Computed values

Q: What does revTPSS give for TiRu2IrO8 [Cmm2]?
A: The N(E) within ~0.4 eV of E$_F$ is 0.526 states/eV per atom.

Task: estimate the PBE result for cubic STO [Pm-3m, no. 221] (+1% biaxial strain in the (111) plane).
Answer: a 3.960 Å, theoretical density 4.908 g/cm³, nearest-neighbor distance averaged over all atoms 2.141 Å, distance from titanium to the closest atom in its first coordination shell 1.980 Å, longest Ti–X distance (X = first-shell neighbor) 1.980 Å and strain perpendicular to the (111) plane -0.594 %
When unstrained SrTiO3 (Pm-3m) is measured, a = 3.905 Å and the density is 5.11 g/cm³ (theoretical full density).

Task: estimate the HSE06@PBE result for SrPbH4 [P4/nmm].
Answer: theoretical VBM–CBM gap 1.27 eV

Task: estimate the PET-OMAD-S (machine-learned potential) result for AlInAs$_2$ [P3m1, no. 156].
Answer: V/N 23.7 A^3/atom

Task: estimate the PBE result for GeSn$_5$N$_8$ [Pm, no. 6] (+3% shear strain between [001] and [010]).
Answer: nearest-neighbor distance averaged over all atoms 1.996 Å, distance from germanium to the closest atom in its first coordination shell 1.861 Å and longest Ge–X distance (X = first-shell neighbor) 1.973 Å

Task: estimate the PBEsol result for chromium mononitride [P6$_3$mc, no. 186].
Answer: N(E) within ~0.4 eV of E$_F$ 0.628 states/eV per atom

Q: What does PBEsol give for GaAl$_4$P$_4$As [R3m, no. 160]?
A: The lowest zone-centre optic mode frequency (negative when imaginary) is 55.81 1/cm.

Task: estimate the PBE result for γ′-NbCo$_3$ (-2% biaxial strain in the (001) plane) (remark: without LO-TO splitting).
Answer: highest optical phonon frequency at Γ 270 1/cm

Task: estimate the PBEsol result for cubic perovskite magnesium metatitanate.
Answer: theoretical density 3.631 g/cm³, nearest-neighbor distance averaged over all atoms 2.058 Å, a 3.802 Å and ⟨d⟩ from the Mg site to its 12 NNs 2.688 Å
In experiments on MgTiO3 (hexagonal, R-3), the density is 3.91 g/cm³.

Q: What does revPBE give for silicon dioxide [P6$_3$22, no. 182] (+2.4% biaxial strain in the (0001) plane)?
A: The conduction-band effective mass is 2.03 m_0.
In the lab, SiO2 (amorphous) shows an electron mass of 0.5 m_e (film, tunnelling effective mass, thermally grown thin oxide, Fowler-Nordheim tunnelling).

Q: What does r2SCAN give for AuGa$_2$ [P-3m1, no. 164]?
A: The c$_{33}$ is 163.6 GPa, the c$_{44}$ is 37.16 GPa, the Hill-averaged Poisson ratio is 0.368, the longitudinal wave velocity of the polycrystalline aggregate is 3.043 km/s, the polycrystalline transverse sound velocity is 1.389 km/s and the Debye temperature derived from elastic moduli is 178.1 K.
In experiments on AuGa2 (Fm-3m), the Debye temperature is 140 K (from 197Au recoil-free fraction, Mössbauer recoil-free fraction).

Q: What does r2SCAN give for Ga$_6$SbBi$_5$ [Pmm2, no. 25] (+1.6% uniaxial strain along [100])?
A: The N(E) within ~0.4 eV of E$_F$ is 0.076 states/eV per atom, the strain energy is 1.355 meV atom⁻¹ and the uniaxial stress σ (positive in tension) is 0.953 GPa.

Task: estimate the PBEsol result for HfSiC2 [P3m1].
Answer: lowest zone-centre optic mode frequency (negative when imaginary) 22.62 1/cm

Q: What does rSCAN give for BaCaHf2O6 [Fm-3m] (remark: doubtful)?
A: The harmonic mean of the directional hole effective masses is 1.271 m_0.

Task: estimate the PBE result for zinc silicon nitride [R3m, no. 160] (+0.5% biaxial strain in the (0001) plane).
Answer: V/N 10.9 A^3/atom

Task: estimate the GFN1-xTB (tight binding) result for Ga$_2$AlAs$_3$ [Imm2, no. 44] (+4.5% biaxial strain in the (001) plane) (remark: without LO-TO splitting).
Answer: highest optical phonon frequency at Γ 296 1/cm